HSE06 run on an adatom of Sb on free-standing monolayer 2H-WS2 finished: most stable charge with Fermi level in mid gap = 0.00 e, highest stable charge = 1 e, lowest stable charge = 0.00 e
dielectric-dependent range-separated hybrid r²SCAN run on Mo_S in freestanding 1L MoS₂ (2H phase, biaxial strain ε = +2%) finished: most stable charge with Fermi level in mid gap = 0.00 e, highest stable charge = 1 e, lowest stable charge = -1 e
r²SCAN+rVV10 run on V atom in place of W in an isolated WSe₂ monolayer (2H polytype) with both in-plane lattice constants expanded by 2% finished: most stable charge with Fermi level in mid gap = -1 e
dielectric-dependent range-separated hybrid r²SCAN run on substrate-free 1L h-BN with one adsorbed Ti atom finished: most stable charge with Fermi level in mid gap = 0.00 e, highest stable charge = 1 e, lowest stable charge = -1 e